Simulation summary

We ran DFT-PBE on Mg2PdO4 (space group Imma) and found that its ρ_calc is 4.61 g/cm^3, its decomposition energy ΔEd (compound minus competing phases) is -20 meV/atom and its cohesive energy of the solid is 4.48 eV atom⁻¹.